DFT results

crystal & space group & case & method & remark & result \\
\hline
Pd3Zn2O8 & C2/m & - & r²SCAN & - & harmonic mean of the directional hole effective masses 2.707 m_e \\
MgZn7S8 & P3m1 & neutral antisite Mg on the Zn sublattice (site 1 of 3), 32-atom cell, chemical potentials of the pure elements & r²SCAN & - & E_f -1.25 eV \\
Mg3Hf2 & R-3m & - & LDA & - & near-Fermi-level density of states (DOS, window half-width ≈ 0.4 eV) 0.680 states/eV per atom \\
CsCl-type PdCu & - & Mg substituting for Pd, 6.25% Mg substitution & HSE06 & - & near-Fermi-level density of states (DOS, window half-width ≈ 0.4 eV) 0.217 states/eV per atom \\
Au5Ag & Cmmm & - & EAM (force field) & - & mean atomic volume 16.9 Å^3/atom \\
TaCr3Al2C2 & P3m1 & - & HSE06 & - & near-Fermi-level density of states (DOS, window half-width ≈ 0.4 eV) 0.359 states/eV per atom \\
ZrNiAuAl & - & (10-10) film, about 11 Å thick, with Zn for the outermost Au & PBEsol & - & near-Fermi-level density of states (DOS, window half-width ≈ 0.2 eV) 0.580 states/eV per atom \\
Sr2MgRhO6 & I4/m & - & PBEsol & not the ground state; doubtful & Voigt–Reuss–Hill shear modulus 26.14 GPa; aggregate Young's modulus Y (VRH) 73.58 GPa; C11 223.1 GPa; C12 81.46 GPa; C13 92.47 GPa; C33 214.2 GPa \\
Pt3AuZn4 & P4/mmm & (1 1 0) face, 10.1 Å thick film & WC & doubtful & near-Fermi-level density of states (DOS, window half-width ≈ 0.2 eV) 0.377 states/eV per atom \\
WReS2Te2 & Cm & - & HSE06+D3(BJ) & - & near-Fermi-level density of states (DOS, window half-width ≈ 0.4 eV) 0.113 states/eV per atom \\
Ir7NiSn2Ge2 & Cm & - & LDA & - & calculated band gap 0.00 eV \\
CuHg2GaSe4 & I-4 & Ni substituting for Ga, 1 in 5 & HSEsol & - & calculated widest band gap in the vicinity of the Fermi level 0.378 eV; calculated E_gap (HOMO-LUMO) 0.378 eV; net spin magnetization integrated over the cell 3 μ_B; highest spin magnetic moment among all atomic sites 1.459 μ_B \\
Zn3CuS4 & P-43m & - & LDA & - & bulk modulus B 88 GPa \\
ScNb2B4 & Immm & - & HSE06 & doubtful: it includes the strain energy of another functional's geometry & E_f -0.92 eV atom⁻¹ \\
CsRbAuCl & R3m & (11-20) face, 7.2 Å thick film & HSE06 & - & calculated minimum direct energy gap 3.136 eV \\
MgCdHg2Se4 & I-42m & Zn substituting for Cd, 1/4 substitution & r²SCAN+D3(BJ) & - & ΔE_sub -0.10 eV \\
Mo3ReS6Te2 & Pmm2 & - & r²SCAN+D3(BJ) & - & a 3.219 Å; lattice parameter b 12.94 Å; cell parameter along the c axis 5.662 Å \\
PtAg5 & - & (10-10) thin film, ~13 Å thick ({11-20} of the parent hexagonal lattice), outermost Ag replaced by Cu & BLYP & - & near-Fermi-level density of states (DOS, window half-width ≈ 0.2 eV) 0.300 states/eV per atom \\
MoPd12 & Im-3 & - & PET-OMat-S (machine-learned potential) & - & E_f -0.02 eV atom⁻¹ \\
Ga3AlP2As2 & Pm & Si substituting for P (next to 4 Ga), 1 in 8 & HSE06 & - & calculated widest band gap in the vicinity of the Fermi level 1.745 eV; calculated E_gap (HOMO-LUMO) 0.000 eV \\
NbWS3Se & P3m1 & P substituting for Se (site 1 of 2), 12.5% P substitution & GFN1-xTB (tight binding) & doubtful: it relaxed to a cell whose proportions differ from the given one's by over 8% & near-Fermi-level density of states (DOS, window half-width ≈ 0.4 eV) 0.598 states/eV per atom \\
W6Mo & I4/mmm & (101) surface, 9.4 Å film & PBEsol & - & surface energy per unit area 4.18 J/m^2 \\
Hf4RhPd & Cmmm & - & r²SCAN & - & E_f -0.58 eV atom⁻¹ \\
K2Na2PdPtAs4 & C2/m & - & vdW-DF2 & - & mean atomic volume 26.9 Å^3/atom \\